First-principles data

second transition state in the aqueous cleavage of the Ge-Si bond of Ge(SiH3)2(OH)-SiH3 (a cluster model of SiGe) by F⁻ with NH4⁺, 3 further explicit waters, etchant at 1 mol/L, its parts already together, direct path with no adduct; at this point: H transfer by ωB97M-V/SMD//B3LYP-D4 → intrinsic atomic orbital partial charge on the central germanium atom 0.86 e, net atomic charge of the leaving Si from IAO population analysis -0.03 e